Calculated properties

With r²SCAN, we obtain for a Ga atom (with a share of the trapped electrons; neighbours O at 1.89, 1.93 and 1.93 Å; nearest metal In at 2.64 Å; 3.13 Å from the defect) at interstitial H (charge -1; as a hydroxyl; nearest metals Ga at 2.4 Å, Zn at 2.6 Å, In at 2.8 Å, Ga at 3.1 Å and Zn at 3.3 Å) in amorphous form of InGaZnO₄ (remark: a learned potential made the glass; metals trap two of the electrons, and in HSE06 such forms are almost never as stable as charge +1; includes a lasting rearrangement of the glass) a change in atomic-sphere s occupancy Δn_s (same atom, with the defect minus without) of 0.09.